Simulation summary

Formula & Symmetry & Case & Method & Remark & Seebeck coefficient at 600 K and a carrier concentration of 1e+21 cm⁻³ [μV K⁻¹] \\
\hline
La2SiO5 & C2/c, #15 & electrons in the conduction band & r²SCAN+SOC & - & -15 \\
β-K2Te2 & - & electrons in the conduction band & r²SCAN+SOC & The undoped crystal's own electrons and holes change the coefficient by 10 μV/K or more up to 10¹⁸ per cm³ at 900 K, and the second set's often at heavier doping and lower temperature too. Those values hang on the gap, and on giving electrons and holes the same relaxation time. r2SCAN usually makes a gap too narrow. HSE06 gives these bands a gap of 1.19 eV & -66 \\